Formula, Method, Minimum adsorbate–surface C–Ir distance [Å], Longest C–C bond in the adsorbed species [Å], Adsorbate C–H bond length [Å]
cyclo-CCCHCHCH adsorbed on Ir(100), rev-vdW-DF2, 2.00, 1.47, 1.09